LiNa2S3 in #38
functional: DFT (PBE)
remark: doubtful: it includes the strain energy of another functional's geometry
ΔH_mix relative to NaS (P-62m) and LiS (P-62m): 37.61 meV per atom